Computed values

According to optB88-vdW on rev-vdW-DF2 geometries, an ordered monolayer of the carboxylic acid C12H24O3 (R-COOH → RCOO* + ½ H2, R = 11-hydroxyundecyl) on clean Ir(111) (1-molecule cell, 5.24 molecules/nm²) (remark: this kind of calculation missed its lab check; such changes were mostly too negative; noisy by about 0.05 eV) has a WF shift vs. uncoated substrate of -1.90 eV. According to r2SCAN+rVV10 on rev-vdW-DF2 geometries, an ordered monolayer of the phosphonic acid C18H39O3P (R-PO(OH)2 → RPO3H* + H*, R = octadecyl, H* on a surface anion) on bare RuO2(110) surface (2-molecule cell, 5.1 molecules/nm²) (remark: this kind of calculation missed its lab check; r2SCAN+rVV10's magnetism here may be an artefact; such changes were mostly too negative; not every molecule is bonded to the surface; protons moved, so the layer isn't quite the equation's product; without spin, though the layer may be magnetic) has a WF shift vs. uncoated substrate of -0.69 eV. At the r2SCAN+rVV10 on rev-vdW-DF2 geometries level, an ordered monolayer of the alkyne C6H10 (R-C≡CH → RCC* + ½ H2, R = butyl) on bare NiAl(110) surface (1-molecule cell, 4.33 molecules/nm²) (remark: this kind of calculation missed its lab check; such changes were mostly too negative) shows a WF shift vs. uncoated substrate of -1.48 eV. According to r2SCAN+rVV10 on rev-vdW-DF2 geometries, an ordered monolayer of the alcohol C18H38O (R-OH → RO* + ½ H2, R = octadecyl) on bare RuAl(110) (5.32 molecules per nm², 2 per cell) (remark: this kind of calculation missed its lab check; r2SCAN+rVV10's magnetism here may be an artefact; such changes were mostly too negative) has a WF shift vs. uncoated substrate of -2.25 eV. At the r2SCAN+rVV10 on rev-vdW-DF2 geometries level, an ordered monolayer of the phosphonic acid C6H6F9O3P (R-PO(OH)2 → RPO3H* + H*, R = 1H,1H,2H,2H-perfluorohexyl, H* on a surface anion) on bare TiO2(110) in the rutile structure (1-molecule cell, 2.61 molecules/nm²) (remark: this kind of calculation missed its lab check; sensitive to the slab's thickness; such changes were mostly too negative) shows a vacuum level shift ΔE_vac on coating, excluding band bending of 0.23 eV. At the rev-vdW-DF2 level, an ordered monolayer of the phosphonic acid C7H9O3P (R-PO(OH)2 → RPO3H* + ½ H2, R = benzyl) on bare Ru(0001) (3.97 molecules per nm², 2 per cell) (remark: this kind of calculation missed its lab check; such changes were mostly too negative) shows a WF shift vs. uncoated substrate of -2.34 eV. According to optB88-vdW on rev-vdW-DF2 geometries, an ordered monolayer of the thiol C10H5F17S (R-SH → RS* + ½ H2, R = 1H,1H,2H,2H-perfluorodecyl) on bare WC(0001), ending in W (1-molecule cell, 2.28 molecules/nm²) (remark: this kind of calculation missed its lab check; such changes were mostly too negative; noisy by about 0.05 eV) has a WF shift vs. uncoated substrate of -0.83 eV. According to optB88-vdW on rev-vdW-DF2 geometries, an ordered monolayer of the thiol C6H5F9S (R-SH → RS* + ½ H2, R = 1H,1H,2H,2H-perfluorohexyl) on clean Rh(111) (2-molecule cell, 3.22 molecules/nm²) (remark: this kind of calculation missed its lab check; such changes were mostly too negative; noisy by about 0.05 eV) has a WF shift vs. uncoated substrate of -0.10 eV. According to r2SCAN+rVV10 on rev-vdW-DF2 geometries, an ordered monolayer of the phosphonic acid C6H2F5O3P (R-PO(OH)2 → RPO3H* + H*, R = pentafluorophenyl, H* on a surface anion) on clean monoclinic HfO2(001) (2-molecule cell, 3.79 molecules/nm²) (remark: this kind of calculation missed its lab check; such changes were mostly too negative; the surface may rebuild to a lower form; protons moved, so the layer isn't quite the equation's product; includes a rearrangement of the surface) has a vacuum level shift ΔE_vac on coating, excluding band bending of -0.54 eV. At the r2SCAN+rVV10 on rev-vdW-DF2 geometries level, an ordered monolayer of the phosphonic acid C10H6F17O3P (R-PO(OH)2 → RPO3* + H2, R = 1H,1H,2H,2H-perfluorodecyl) on clean Pt(111) (1-molecule cell, 3 molecules/nm²) (remark: this kind of calculation missed its lab check; such changes were mostly too negative) shows a WF shift vs. uncoated substrate of 0.66 eV. According to optB88-vdW on rev-vdW-DF2 geometries, an ordered monolayer of the phosphonic acid C2H7O3P (R-PO(OH)2 → RPO3H* + ½ H2, R = ethyl) on clean Ag(111) (1-molecule cell, 3.47 molecules/nm²) (remark: this kind of calculation missed its lab check; such changes were mostly too negative; noisy by about 0.05 eV) has a WF shift vs. uncoated substrate of -0.47 eV. At the optB88-vdW on rev-vdW-DF2 geometries level, an ordered monolayer of the sulfonic acid C6H6O3S (R-SO3H → RSO3* + H*, R = phenyl, H* on a surface anion) on bare MgO(100) surface (2-molecule cell, 4.55 molecules/nm²) (remark: this kind of calculation missed its lab check; such changes were mostly too negative) shows a vacuum level shift ΔE_vac on coating, excluding band bending of 0.12 eV. At the r2SCAN+rVV10 on rev-vdW-DF2 geometries level, an ordered monolayer of the sulfonic acid C8H18O3S (R-SO3H → RSO3* + ½ H2, R = octyl) on clean Ni(111) (1-molecule cell, 3.85 molecules/nm²) (remark: this kind of calculation missed its lab check; such changes were mostly too negative) shows a WF shift vs. uncoated substrate of -0.31 eV. According to optB88-vdW on rev-vdW-DF2 geometries, an ordered monolayer of the thiol C12H26S (R-SH → RS* + ½ H2, R = dodecyl) on unpassivated (001) face of β-Mo2N (1-molecule cell, 5.54 molecules/nm²) (remark: this kind of calculation missed its lab check; r2SCAN+rVV10's magnetism here may be an artefact; such changes were mostly too negative; noisy by about 0.05 eV) has a WF shift vs. uncoated substrate of -0.66 eV. At the optB88-vdW on rev-vdW-DF2 geometries level, an ordered monolayer of the carboxylic acid C9H18O2 (R-COOH → RCOO* + H*, R = octyl, H* on a surface anion) on unpassivated (010) face of β-Ga2O3 (2-molecule cell, 2.91 molecules/nm²) (remark: this kind of calculation missed its lab check; such changes were mostly too negative) shows a vacuum level shift ΔE_vac on coating, excluding band bending of -1.54 eV. According to BEEF-vdW on rev-vdW-DF2 geometries, an ordered monolayer of the amine C8H19N (R-NH2 → RNH2*, R = octyl) on bare Ta(110) (5.21 molecules per nm², 2 per cell) (remark: this kind of calculation missed its lab check; such changes were mostly too negative) has a WF shift vs. uncoated substrate of -3.05 eV. According to BEEF-vdW on rev-vdW-DF2 geometries, an ordered monolayer of the silanetriol C6H8O3Si (O-H* + R-Si(OH)3 → O-Si(OH)2R* + H2O, R = phenyl) on OH-terminated 4H-SiC(0001), one OH per outermost Si atom (2-molecule cell, 4.07 molecules/nm²) (remark: this kind of calculation missed its lab check; on the hexagonally stacked one of this polytype's two terraces; such changes were mostly too negative; the silanes aren't cross-linked; the uncoated slab has two close forms, which differ in work function) has a vacuum level shift ΔE_vac on coating, excluding band bending of -0.09 eV. At the BEEF-vdW on rev-vdW-DF2 geometries level, an ordered monolayer of the phosphonic acid C8H19O3P (R-PO(OH)2 → RPO3H* + ½ H2, R = octyl) on clean Nb(110) (2-molecule cell, 5.21 molecules/nm²) (remark: this kind of calculation missed its lab check; such changes were mostly too negative) shows a WF shift vs. uncoated substrate of -2.41 eV. According to r2SCAN+rVV10 on rev-vdW-DF2 geometries, an ordered monolayer of the sulfonic acid C8H18O3S (R-SO3H → RSO3* + ½ H2, R = octyl) on clean Al(111) (2-molecule cell, 4.15 molecules/nm²) (remark: this kind of calculation missed its lab check; such changes were mostly too negative; a thicker slab binds a little more weakly) has a WF shift vs. uncoated substrate of -0.93 eV. At the rev-vdW-DF2 level, an ordered monolayer of the carboxylic acid C13H10O2 (R-COOH → RCOO* + ½ H2, R = biphenyl-4-yl) on clean Cu(100) (2-molecule cell, 5.26 molecules/nm²) (remark: this kind of calculation missed its lab check; such changes were mostly too negative) shows a WF shift vs. uncoated substrate of -1.35 eV. At the BEEF-vdW on rev-vdW-DF2 geometries level, an ordered monolayer of the sulfonic acid C10H5F17O3S (R-SO3H → RSO3* + ½ H2, R = 1H,1H,2H,2H-perfluorodecyl) on clean Co(0001) (2-molecule cell, 3.81 molecules/nm²) (remark: this kind of calculation missed its lab check; such changes were mostly too negative) shows a WF shift vs. uncoated substrate of -0.29 eV. According to BEEF-vdW on rev-vdW-DF2 geometries, an ordered monolayer of the thiol C12H26S (R-SH → RS* + H*, R = dodecyl, H* on a surface anion) on clean hexagonal La2O3(0001) slab (2-molecule cell, 4.99 molecules/nm²) (remark: this kind of calculation missed its lab check; such changes were mostly too negative; includes a rearrangement of the surface) has a vacuum level shift ΔE_vac on coating, excluding band bending of -0.12 eV. At the BEEF-vdW on rev-vdW-DF2 geometries level, an ordered monolayer of the phosphonic acid C10H6F17O3P (R-PO(OH)2 → RPO3H* + H*, R = 1H,1H,2H,2H-perfluorodecyl, H* on a surface anion) on bare AlN(10-10) (2.59 molecules per nm², 2 per cell) (remark: this kind of calculation missed its lab check; such changes were mostly too negative; protons moved, so the layer isn't quite the equation's product) shows a vacuum level shift ΔE_vac on coating, excluding band bending of 2.36 eV. At the r2SCAN+rVV10 on rev-vdW-DF2 geometries level, an ordered monolayer of the carboxylic acid C11H5F17O2 (R-COOH → RCOO* + H*, R = 1H,1H,2H,2H-perfluorodecyl, H* on a surface anion) on bare GaN(10-10) surface (1-molecule cell, 3.04 molecules/nm²) (remark: this kind of calculation missed its lab check; such changes were mostly too negative) shows a vacuum level shift ΔE_vac on coating, excluding band bending of 0.14 eV.